{"formula": "substitutional Mg on the Ta site in amorphous TaN", "case": "mean across local environments, one per site", "xc": "RPBE on r2SCAN geometries", "remark": "not checked against measurements; a learned potential made the glass; only 2 sites gave a value; sites were chosen for an easy hop of the host's atom", "defect-pair binding energy with a neighbouring V_Ta (positive: attractive, negative: repulsive) [eV]": 0.40, "excess activation energy of vacancy-mediated hopping over Ta's own (hop barrier difference less vacancy binding) [eV]": -2.05}
{"formula": "substitutional In on the Ta site in amorphous Ta4N5", "case": "mean across local environments, one per site", "xc": "PBEsol on r2SCAN geometries", "remark": "not checked against measurements; a learned potential made the glass; only 2 sites gave a value; sites were chosen for an easy hop of the host's atom", "defect-pair binding energy with a neighbouring V_Ta (positive: attractive, negative: repulsive) [eV]": -0.05}
{"formula": "substitutional Ti on the Ta site in amorphous Ta2N", "case": "mean across local environments, one per site", "xc": "RPBE on r2SCAN geometries", "remark": "not checked against measurements; a learned potential made the glass; sites were chosen for an easy hop of the host's atom", "defect-pair binding energy with a neighbouring V_Ta (positive: attractive, negative: repulsive) [eV]": 0.16, "energy barrier for hopping into an adjacent Ta vacancy [eV]": 0.68, "excess activation energy of vacancy-mediated hopping over Ta's own (hop barrier difference less vacancy binding) [eV]": -0.15}
{"formula": "substitutional Ag on the Ta site in amorphous Ta75Si25", "case": "mean across local environments, one per site", "xc": "r2SCAN", "remark": "not checked against measurements; a learned potential made the glass; sites were chosen for an easy hop of the host's atom", "defect-pair binding energy with a neighbouring V_Ta (positive: attractive, negative: repulsive) [eV]": 0.36, "energy barrier for hopping into an adjacent Ta vacancy [eV]": 0.37, "excess activation energy of vacancy-mediated hopping over Ta's own (hop barrier difference less vacancy binding) [eV]": -0.48}